Computed values

At the r2SCAN level, the (019) surface of Ba$_{3}$Au$_{4}$Sn$_{4}$ in #71 (remark: perhaps lowered by a distortion) shows a surface energy per unit area of 0.6 J m⁻². According to r2SCAN, ordered Cd$_{0.75}$Zn$_{0.25}$Se in #215 has an aa component of the lattice thermal conductivity tensor at 300 K (BTE with r2SCAN force constants) of 5.75 W m-1 K-1, a BTE-calculated b-direction phonon thermal conductivity κ$_{ph}$ at 300 K in r2SCAN of 5.75 W m-1 K-1, a lattice thermal conductivity along [001] at 300 K obtained by solving the BTE with r2SCAN force constants of 5.75 W m-1 K-1, a Λ$_{50}$ at 300 K (phonon BTE, r2SCAN) of 136.4 nm, a mean κ$_{lat}$ at 300 K with no phonon–isotope scattering (r2SCAN phonon BTE) of 5.84 W m-1 K-1 and a 4ph scattering rate Γ$_{4ph}$ normalised by the total rate for heat-carrying modes at 300 K (BTE with r2SCAN force constants) of 24.2 %. According to r2SCAN, RbO3 in P21/c has a formation enthalpy of -0.7 eV per atom. At the revTPSS level, Mn$_{3}$Al$_{4}$ in #139 shows an average volume per atom of 12 A^3/atom. At the r2SCAN level, ZnGaAlO$_{4}$ in #74 shows a theoretical density of 5.42 g/cc, a decomposition energy (negative if stable) of 8 meV per atom and a cohesive energy of 5.18 eV per atom. According to r2SCAN, the (110) surface of Ca$_{2}$Mg$_{2}$As$_{2}$O in #12 has a surface energy per unit area of 0.7 J m⁻². According to r2SCAN+D4, Ta$_{2}$W$_{2}$O$_{11}$ in #166 has an average volume per atom of 16 A^3/atom. According to HSE06, NaNdFeWO$_{6}$ in #4 (remark: 4f levels left out) has a calculated minimum direct band gap of 1.80 eV and a calculated band-gap energy (incl. SOC) of 1.74 eV. At the r2SCAN level, spinel Ni$_{3}$S$_{4}$ shows a theoretical density of 4.84 g/cc, a decomposition energy (negative if stable) of -23 meV per atom, a cohesive energy of 4.17 eV per atom and a DOS at E$_{F}$ of 0.41 per eV per atom. Measurements on it find a density of 4.7 g/cm³. According to HSE06 with spin-orbit coupling where it matters, at 300 K, chalcopyrite AgGaS$_{2}$ has a hole density-of-states effective mass (HSE06) of 1.06 m_e. At the optB86b-vdW level, ZrSnSe$_{4}$ in #164 shows a calculated electronic band gap of 0.2 eV. According to anisotropic Eliashberg theory in r2SCAN, Ba$_{2}$N in #166 has an anisotropic Eliashberg Tc with the r2SCAN functional (incl. SOC correction, if any) of 0.4 K.